Compound  Case  Theory  Remark  Result
W(110) (clean surface)  reaction Hf(NMe2)4 → Hf(NMe2)3* + NMe2* (Hf(NMe2)4 = tetrakis(dimethylamido)hafnium) at a full inhibitor layer of aniline (bound by aniline → C6H6N* + ½ H2; 2.7 per nm²), A = 1.48 nm², P = 10 Pa  transition-state theory on r2SCAN+rVV10  not checked against measurements; the inhibitors move aside, over an unknown barrier; with estimated vibrations  log10 of the pre-exponential factor for the reaction from the adsorbed state in s⁻¹ at 250 °C 8.2; lg(k/s⁻¹) for the reaction starting from the adsorbed state, 250 °C -5.6
Cu(100) (clean surface)  reaction Ru(EtCp)2 → Ru(EtCp)* + EtCp* (Ru(EtCp)2 = bis(ethylcyclopentadienyl)ruthenium), A = 1.01 nm², P = 10 Pa  transition-state theory on r2SCAN+rVV10  this method missed its lab check on sticking probabilities; crowded by its periodic images; with estimated vibrations  log10 of the pre-exponential factor for the reaction from the adsorbed state in s⁻¹ at 250 °C 12.5; lg(k/s⁻¹) for the reaction starting from the adsorbed state, 250 °C -3.8
a-HfO2 with a surface OH coverage of 6.7 per nm²  reaction [C5H13O2Si]* + MoCl5 → Cl* + [C5H13O2Si]MoCl4* at a full inhibitor layer of trimethoxy(propyl)silane (bound by Si(nPr)(OMe)3 + H* → SiC5H13O2* + CH4O; 2.5 per nm²), A = 1.19 nm², P = 10 Pa  transition-state theory on r2SCAN+rVV10  not checked against measurements; an unconfirmed saddle; one patch of a glass that a learned potential made; with estimated vibrations  log10 of the pre-exponential factor for the reaction from the adsorbed state in s⁻¹ at 400 °C 10.7; lg(k/s⁻¹) for the reaction starting from the adsorbed state, 400 °C 2.9
Ru(0001) (clean surface)  reaction HfCl4 → HfCl4* (between the inhibitors) at a full inhibitor layer of pivalic acid (bound by tBuCOOH → C5H9O2* + ½ H2; 3.8 per nm²), less one molecule per cell,, A = 1.57 nm², P = 10 Pa  transition-state theory on r2SCAN+rVV10  not checked against measurements; from a constrained structure, not a true saddle; the inhibitors move aside, over an unknown barrier; the top may be a constrained point on the way into the layer; with estimated vibrations  log10 of the pre-exponential factor for the reaction from the adsorbed state in s⁻¹ at 250 °C 12.4